| Crystal | Space group | Case | experiment | Functional | Remark | Electron effective mass [m0] |
|---|---|---|---|---|---|---|
| Al$_{2}$STe$_{2}$ | Imm2 | - | - | SCAN | - | 0.37 |
| LaYCu$_{2}$O$_{4}$ | P$\bar{3}$m1 | - | - | WC | - | 0.85 |
| cubic potassium trifluorozincate | - | (110) in-plane biaxial strain of +1.2% | - | WC | - | 0.44 |
| LiGaSnSe$_{4}$ | Aem2 | - | - | DFT-PBEsol | - | 0.15 |
| SrPdSb$_{2}$O$_{6}$ | R3 | at the lattice parameters of SrPdBi$_{2}$O$_{6}$ | - | rSCAN | - | 1.14 |
| C10H22MnN4O16P4 | P-1 | at 5 GPa | - | SOGGA | doubtful | 4.89 |
| Al2ZnSnN4 | Pm | - | - | mBEEF | - | 0.19 |
| In$_{2}$GaSe$_{2}$S | P3m1 | applied [1$\bar{1}$00]–[0001] shear of +2.4% | - | r2SCAN+D3(BJ) | - | 0.14 |
| Cs$_{2}$TlI$_{3}$ | Immm | - | - | mTASK | - | 0.64 |
| CaNiO$_{3}$ | P6$_{3}$mc | - | - | DFT-PBEsol | - | 2.07 |
| BeMn$_{3}$Te$_{4}$ | P$\bar{4}$m2 | uniaxial strain ∥ [110]: +2.25%, transverse dimensions constant | - | DFT-r2SCAN | - | 2.52 |
| InGaAlN$_{3}$ | P3m1 | - | - | DFT-PBEsol | - | 0.13 |
| C5H9Cl4Hg2NO2 | P1 | - | - | r2SCAN+rVV10 | - | 1.06 |
| C$_{6}$H$_{4}$BrNO | P2$_{1}$/c | P = 6 GPa | - | rVV10 | - | 2.37 |
| strontium metatantalate | P$\bar{3}$1m | (10$\bar{1}$0) in-plane biaxial strain of -1.2% | - | DFT-HSE06 | doubtful | 1.40 |
| KAlTe$_{2}$ | P4$_{2}$/m | - | - | SOGGA | - | 0.69 |
| GaCuS$_{2}$ | R$\bar{3}$m | - | GaCuS2 (I-42d): electron mass = 0.13 m_e (phase-shift-difference) | DFT-r2SCAN | - | 0.31 |
| Ca2Ge4Se3S3 | P2/m | on the lattice of Ca2Sn4Se3S3 | - | DFT-HSE06 | - | 0.24 |
| CaLu$_{2}$ZrO$_{6}$ | R3 | - | - | GAM | - | 0.60 |
| CdMnSe$_{2}$ | Cm | (001) in-plane biaxial strain of -1.6% | - | DFT-r2SCAN | - | 0.18 |
| ZnGaAlSe$_{3}$Te | P1 | - | - | DFT-HSE06 | doubtful | 0.19 |
| PbZnTe$_{2}$ | R3m | - | - | r2SCAN+D3(BJ) | doubtful | 0.34 |
| rhombohedral tungsten disulphide | - | - | - | GFN1-xTB (tight binding) | doubtful: it relaxed to a cell whose proportions differ from the given one's by over 8% | 0.87 |
| tetragonal potassium niobium oxide | - | - | - | TPSS | doubtful: the cells may differ in a second way, such as a distortion that only some of them made, so their differences needn't come from the stated change | 0.41 |
| RbBiSTe | R3m | - | - | DFT-PBEsol | - | 0.16 |
| Mg$_{6}$Te$_{5}$Se | C2/m | -2.4% [010] uniaxial strain | - | DFT-PBEsol | doubtful | 0.22 |
| Li$_{2}$AlGaSe$_{4}$ | I$\bar{4}$ | - | - | DFT-r2SCAN | - | 0.31 |
| C$_{14}$H$_{8}$Se$_{2}$ | P2$_{1}$/c | - | - | r2SCAN+D4 | - | 2.20 |
| IrAlF$_{6}$ | R$\bar{3}$ | - | - | DFT-HSE06 | - | 2.35 |
| C$_{6}$HF$_{5}$O | Cc | -1% [100] uniaxial strain | - | rVV10 | - | 0.64 |
| RuInF$_{6}$ | R$\bar{3}$m | - | - | DFT-HSE06 | not the ground state | 0.73 |
| B$_{2}$PSb | Pmc2$_{1}$ | - | - | DFT-PBEsol | doubtful: the gap is so narrow that the bands may be inverted | 0.28 |